When a two-dimensional structure of trigonal TiSSe (P3m1) (thickness of 3 layers) is calculated with vdW-DF2, the DOS within ~0.2 eV of EF is 0.215 states/eV per atom. We ran r2SCAN on the tetragonal ZnF₂(110) surface (10.2 Å thick) and found that its average nearest-neighbour interatomic distance is 1.984 angstrom, its film thickness (nucleus to nucleus) is 9.205 angstrom and its shortest interatomic distance d_min is 1.939 angstrom.